Simulation summary

| compound | space group | case | functional | result |
|---|---|---|---|---|
| 2H-WSe$_{2}$ | - | +5.4% shear strain between [11-20] and [0001] | rev-vdW-DF2 | strain-induced change in total energy 2.884 meV atom⁻¹; τ 0.758 GPa |
| AlSiCN | P3m1 | -3% biaxial strain in the (11-20) plane | DFT-PBEsol | strain-induced change in total energy 27.92 meV atom⁻¹; mean in-plane normal stress in the tension-positive convention -14.36 GPa |
| tetragonal SnCaTe$_{2}$ | P4/mmm, No. 123 | -4.5% biaxial strain in the (001) plane | DFT-PBEsol | strain-induced change in total energy 57.67 meV atom⁻¹; mean in-plane normal stress in the tension-positive convention -7.327 GPa |
| MgIn2SeS3 | P1 | +1.2% uniaxial strain along [100] | DFT-r2SCAN | strain-induced change in total energy 0.266 meV atom⁻¹; uniaxial stress (tension positive) 0.274 GPa |
| monoclinic Zn$_{4}$HgSeTe$_{4}$ | Cm, No. 8 | +1.5% biaxial strain in the (001) plane, other dimensions held | PET-OMAD-S (machine-learned potential) | strain-induced change in total energy 4.113 meV atom⁻¹; mean in-plane normal stress in the tension-positive convention 1.501 GPa |
| monoclinic BiBaO$_{3}$ | C2/m, No. 12 | -1% biaxial strain in the (001) plane | DFT-PBEsol | strain-induced change in total energy 1.733 meV atom⁻¹; mean in-plane normal stress in the tension-positive convention -1.716 GPa |
| tetragonal Al$_{4}$GaP$_{5}$ | I$\bar{4}$, No. 82 | -1.6% biaxial strain in the (001) plane | DFT-r2SCAN | strain-induced change in total energy 4.841 meV atom⁻¹; mean in-plane normal stress in the tension-positive convention -2.381 GPa |
| As2OSeS | P1, no. 1 | biaxial ε_∥ = -0.8%, (010) plane | PET-MAD-S 1.6+D3(BJ) (machine-learned potential) | strain-induced change in total energy 0.326 meV atom⁻¹; mean in-plane normal stress in the tension-positive convention -0.297 GPa |
| monoclinic Pt$_{2}$P$_{3}$N | P2$_{1}$, No. 4 | -4.5% uniaxial strain along [010] | DFT-PBEsol | strain-induced change in total energy 35.08 meV atom⁻¹; uniaxial stress (tension positive) -18.36 GPa |
| Hf2SnS4Se2 | P-3m1 | +3.6% shear strain between [0001] and [1-100] | vdW-DF-cx | strain-induced change in total energy 0.754 meV atom⁻¹; τ 0.273 GPa |
| monoclinic C$_{2}$BiO$_{3}$ | C2/m, No. 12 | -0.8% biaxial strain in the (100) plane | rVV10 | strain-induced change in total energy 0.749 meV atom⁻¹; mean in-plane normal stress in the tension-positive convention -1.063 GPa |
| monoclinic Y$_{2}$Ge$_{2}$O$_{7}$ | C2/m, No. 12 | +2% biaxial strain in the (001) plane, other dimensions held | DFT-PBEsol | strain-induced change in total energy 9.424 meV atom⁻¹; mean in-plane normal stress in the tension-positive convention 5.544 GPa |
| tetradymite-type Bi$_{2}$Te$_{2}$Se | - | -3% uniaxial strain along [1-100] | DFT (LDA) | strain-induced change in total energy 5.284 meV atom⁻¹; uniaxial stress (tension positive) -1.781 GPa |
| tetragonal Al$_{2}$GaFe$_{3}$ | P4/mmm, No. 123 | -3.6% biaxial strain in the (001) plane, other dimensions held | PET-OMat-S (machine-learned potential) | strain-induced change in total energy 38.51 meV atom⁻¹; mean in-plane normal stress in the tension-positive convention -15.71 GPa |
| monoclinic ZnN$_{6}$ | P2$_{1}$/c, No. 14 | +1.5% biaxial strain in the (100) plane, other dimensions held | r²SCAN+rVV10 | strain-induced change in total energy 0.996 meV atom⁻¹; mean in-plane normal stress in the tension-positive convention 0.745 GPa |
| galena (PbS) | Fm$\bar{3}$m, No. 225 | -1.5% uniaxial strain along [110] | r²SCAN+rVV10 | strain-induced change in total energy 1.200 meV atom⁻¹; uniaxial stress (tension positive) -0.971 GPa |
| tetragonal Bi$_{2}$Cu$_{2}$O$_{2}$SSe | P4mm, No. 99 | -1.2% uniaxial strain along [001] | r²SCAN+D4 | strain-induced change in total energy 0.652 meV atom⁻¹; uniaxial stress (tension positive) -0.890 GPa |
| MgZnSe2 | R3m | +3% biaxial strain in the (0001) plane | DFT-PBEsol | strain-induced change in total energy 12.81 meV atom⁻¹; mean in-plane normal stress in the tension-positive convention 2.789 GPa |
| trigonal Al$_{2}$BP$_{2}$As | P3m1, No. 156 | +1% biaxial strain in the (0001) plane, other dimensions held | DFT-r2SCAN | strain-induced change in total energy 2.527 meV atom⁻¹; mean in-plane normal stress in the tension-positive convention 2.205 GPa |
| tetragonal Sr$_{2}$Ca$_{2}$SbBiO | I4mm, No. 107 | +2% uniaxial strain along [001], other dimensions held | MS-PBEl | strain-induced change in total energy 2.328 meV atom⁻¹; uniaxial stress (tension positive) 1.290 GPa |
| rhombohedral Pb$_{5}$SnPt$_{6}$ | R32, No. 155 | -0.75% biaxial strain in the (0001) plane | PET-MAD-S 1.6 (machine-learned potential) | strain-induced change in total energy 1.336 meV atom⁻¹; mean in-plane normal stress in the tension-positive convention -1.262 GPa |
| monoclinic HgZn$_{2}$CdSeTe$_{3}$ | Cm, No. 8 | +2% biaxial strain in the (001) plane, other dimensions held | r²SCAN+D3(BJ) | strain-induced change in total energy 7.401 meV atom⁻¹; mean in-plane normal stress in the tension-positive convention 1.913 GPa |
| tetragonal Y$_{2}$La$_{3}$Mg | P4/mmm, No. 123 | +1.5% uniaxial strain along [110], other dimensions held | MACE-MPA-0 (machine-learned potential) | strain-induced change in total energy 1.290 meV atom⁻¹; uniaxial stress (tension positive) 0.806 GPa |
| monoclinic Mg$_{3}$RbCsSiAs$_{4}$ | P2, No. 3 | +4.5% shear strain between [010] and [100] | DFT-PBEsol | strain-induced change in total energy 4.347 meV atom⁻¹; τ 1.145 GPa |